At the r2SCAN+rVV10 level, ZrCl4 adsorbed at the bare (101) facet of anatase-phase TiO2 (associative (non-dissociative) adsorption at 0.86 nm⁻²) shows a deformation energy of the surface of 1.88 eV, a deformation energy of the adsorbate of 2.75 eV, an interaction energy of the deformed adsorbate and surface of -7.31 eV, a nonlocal dispersion term of the adsorption energy of -0.63 eV, a zero-point energy change on adsorption of 0.04 eV and a highest harmonic wavenumber of the adsorbate of 410 cm-1.

According to r2SCAN+rVV10, HfCp2Cl2 adsorbed on α-cristobalite SiO2(101) with 2.4 OSiMe3 and 2.4 OH per nm² (associative (non-dissociative) adsorption at 0.61 nm⁻²) (remark: distant slab atoms move, so it may depend on the cell's size; one of several forms of this termination) has a deformation energy of the surface of 0.35 eV, a deformation energy of the adsorbate of 0.04 eV, an interaction energy of the deformed adsorbate and surface of -0.98 eV and a nonlocal dispersion term of the adsorption energy of -0.68 eV.

According to r2SCAN+rVV10, the H2/β-Ga2O3(010) adsorption system, bare surface (associative (non-dissociative) adsorption at 0.73 nm⁻²) (remark: the surface is metastable, as it has a lower form; at best metastable, as a reacted form is lower in r2SCAN+rVV10) has a deformation energy of the surface of 0.04 eV, a deformation energy of the adsorbate of 0.01 eV, an interaction energy of the deformed adsorbate and surface of -0.31 eV, a nonlocal dispersion term of the adsorption energy of -0.06 eV, a zero-point energy change on adsorption of 0.12 eV and a highest harmonic wavenumber of the adsorbate of 4059 cm-1.

At the r2SCAN+rVV10 level, atomic Cl adsorbed on amorphous Al2O3 with 7.2 OH per nm² (coverage 0.90 per nm²) (remark: one small patch, and a learned potential made the glass; the surface is metastable, as it has a lower form; a bond of the surface opens) shows a deformation energy of the surface of 0.19 eV, an interaction energy of the deformed adsorbate and surface of -1.34 eV, a nonlocal dispersion term of the adsorption energy of -0.18 eV, a zero-point energy change on adsorption of 0.02 eV and a highest harmonic wavenumber of the adsorbate of 170 cm-1.